First-principles data

pristine Ru(0001), reaction RuCpEt(CO)2 → Ru(C5H5)Et(CO)* + CO* (RuCpEt(CO)2 = dicarbonyl(cyclopentadienyl)(ethyl)ruthenium), simulation cell cross-section 1.01 nm²
functional: RPBE//r²SCAN+rVV10
remark: not checked against measurements
reaction energy (from the separated reactants to the adsorbed products, with the surface annealed): -0.90 eV